Calculated properties

| Formula | Symmetry | Case | Theory | Remark | Result |
|---|---|---|---|---|---|
| Ir | Fm-3m, #225 | suspended (111)-oriented film, 0.67 nm in thickness,, slab of 3 atomic layers, ordered N adlayer (7.8 atoms/nm²) on the top surface, 300 K, transport along [10-1] | DFT (r2SCAN) | not checked against measurements; the adsorbed layer is unstable against desorbing as molecules | ballistic conductance per width 11.3 G₀/nm; ballistic conductance per cross-sectional area 1.32 ×10¹⁵ S/m²; ratio to the bulk's ballistic conductance per area 0.656; ratio to the bulk's conductivity (at the same constant relaxation time) 0.414; ratio to the clean film's ballistic conductance (along the same crystal direction) 0.626 |
| Rh | Fm-3m | free-standing 0.67 nm thick (110) film, 5 atomic layers, 300 K, current along [001] | PBEsol + non-self-consistent spin-orbit coupling on rescaled r2SCAN geometries | not checked against measurements; functionals differ widely on its moments | ballistic conductance per width 12.2 G₀/nm; ballistic conductance per cross-sectional area 1.41 ×10¹⁵ S/m²; ratio to the bulk's ballistic conductance per area 0.601; ratio to the bulk's conductivity (at the same constant relaxation time) 0.295 |